Task: estimate the DFT (r2SCAN) result for La2Ag2O5 (C2/m).
Answer: minimum distance from La to its nearest neighbors 2.384 angstrom and maximum first-shell bond length around lanthanum 2.795 angstrom

Task: estimate the hybrid DFT (HSE06) result for Ba2LaBiO6 (C2/m).
Answer: minimum distance from La to its nearest neighbors 2.362 angstrom and maximum first-shell bond length around lanthanum 2.377 angstrom